[r²SCAN] YRuPO (P4/nmm), neutral O vacancy, 32-atom cell: mean outward shift of the defect site's first shell of neighbours = 0.219 Å, largest shift of a host atom = 0.225 Å
[r²SCAN] GaAl2N2P (P3m1), neutral P interstitial, 24-atom cell: largest shift of a host atom = 0.807 Å
[GGA-PBEsol] TaNbSi (Fmmm), (110) surface, 8.8 Å film: density of states within about 0.2 eV of the Fermi level = 0.758 states/eV per atom
[r²SCAN] Mg2Cd3Se2Te3 (Cm), neutral interstitial Li, 30 atoms/cell: largest shift of a host atom = 0.247 Å
[GGA-PBEsol] GaAlBi2 (I-42d), (110) surface, 6.7 Å film: surface energy = 0.45 J/m2
[HSEsol] (100) K2ThAu2Te4 surface (C2/m), thickness t = 8.1 Å: theoretical band gap = 1.03 eV
[WC] (001) Ta3Zn2N surface (P4_132), thickness t = 6.9 Å: work function = 4.08 eV
[HSE] (100) Ta2Mo surface (C2/m), thickness t = 4.0 Å: theoretical band gap = 0.00 eV
[MACE-MPA-0 (machine-learned potential)] BaSrZn2SiSn (P3m1): volume = 28.2 Å³/atom
[r²SCAN] Ca2Zn2SiGe (P-6m2), (11-20) surface, 6.3 Å film: surface energy = 1.25 J/m2
[vdW-DF-cx] (101) BaFe2Se4 surface (I4/m), thickness t = 12.9 Å (remark: not the ground state; doubtful): density of states within about 0.2 eV of the Fermi level = 1.115 states/eV per atom
[PET-MAD-S 1.6+D3(BJ) (machine-learned potential)] FrLuSe2 (R-3m): lowest optical phonon at the zone centre (negative if imaginary) = 34.98 cm⁻¹
[r²SCAN] Th2Al2C3 (Pnnm), Ba atom occupying a Th lattice site, 1-in-8 replacement: substitution energy = 3.54 eV
[GGA-PBEsol] Ba3SrNb2O9 (P-3m1), Re atom occupying a Nb lattice site, 25% Re-doped (remark: doubtful: differences from other cells or methods may come from unequal k-meshes, smearings or other settings): largest spin moment on one atom = 0.846 μB
[r²SCAN] Sr3ZrAl2O9 (P-3m1), neutral O vacancy (next to 1 Al and 1 Zr), 45 atoms/cell: mean outward shift of the defect site's first shell of neighbours = 0.177 Å, largest shift of a host atom = 0.230 Å
[MACE-MPA-0 (machine-learned potential)] Sr2VN3 (C2/c), Ta atom occupying a vanadium lattice site, 1-in-4 replacement: substitution energy = -0.18 eV
[HSE] MgLa2CoC (P4/mmm), B atom occupying a C lattice site, 1-in-6 replacement: substitution energy = 0.36 eV
[vdW-DF2] V4Cr4Mo (Cm): formation energy = -0.07 eV/atom
[SOGGA] Na5AuBr3Cl (Cm): formation energy = -1.29 eV/atom
[GGA-PBEsol] Zr3Ti3GeSi2 (P31m), Hf atom occupying a Ti lattice site, 1-in-9 replacement: density of states within about 0.4 eV of the Fermi level = 0.768 states/eV per atom
[r2SCAN+rVV10] Sb16TeSe5 (P2/m): density = 6.283 g/cm³, mean distance to the nearest neighbour = 2.894 Å, lattice constant a = 7.313 Å, lattice constant b = 4.240 Å, lattice constant c = 21.19 Å, β of the conventional cell = 96.44 °
[r²SCAN] PdCuSn4 (Fmmm), neutral antisite Sn on the Pd sublattice, 24-atom host supercell, chemical potentials taken from the elemental phases (remark: doubtful): formation energy = 2.46 eV
[MACE-MPA-0 (machine-learned potential)] Ta2Al (I41/amd), (001) surface, 19.4 Å film: surface energy = 1.72 J/m2
[r²SCAN] Ti3Ni3Ge2Si (P-62m): density of states within about 0.2 eV of the Fermi level = 0.626 states/eV per atom